First-principles data

TiTa2AlC2 in P63/mmc, hexagonal
functional: DFT-PBEsol
heat of formation: -0.74 eV/atom

CrMoSi3C5 in R3m, rhombohedral
functional: hybrid DFT (HSE06)
heat of formation: 0.18 eV/atom

Hg5SSe4 in R3m
functional: SCAN
remark: doubtful: it includes the strain energy of another functional's geometry
heat of formation: -0.18 eV/atom

Ta3Si in I4/mmm, tetragonal
functional: r2SCAN+rVV10
remark: doubtful: it includes the strain energy of another functional's geometry
heat of formation: -0.10 eV/atom
observed: Ta3Si (P42/n): formation enthalpy = -154 kJ/mol (298 K)

V6RuPd in Pm-3, cubic
functional: DFT (r2SCAN)
heat of formation: -0.23 eV/atom

Ba2CdWO6 in I4/m
functional: MS-PBEl
heat of formation: -2.31 eV/atom

In3Ga2As2Sb3 in R3m
functional: optB86b-vdW
remark: doubtful: it includes the strain energy of another functional's geometry
heat of formation: -0.12 eV/atom

In2Ga3BP6 in Pmm2
functional: BEEF-vdW
remark: doubtful: it includes the strain energy of another functional's geometry
heat of formation: -0.17 eV/atom

Na2ScCl5 in P4/mmm, tetragonal
functional: WC
heat of formation: -1.98 eV/atom

Co2RhNi3Cd6 in Immm, orthorhombic
functional: SevenNet-l3i5 (machine-learned potential)
heat of formation: 0.12 eV/atom

La4Ga3Si5 in Cm
functional: WC
remark: doubtful: it includes the strain energy of another functional's geometry
heat of formation: -0.72 eV/atom

Sn3PbSSe2Te in Pmm2, orthorhombic
functional: DFT-PBEsol
heat of formation: -0.41 eV/atom